Calculated properties

compound; symmetry; method; atomic volume [Å³ per atom]
NbVB4; P6/mmm; r2SCAN meta-GGA; 8.5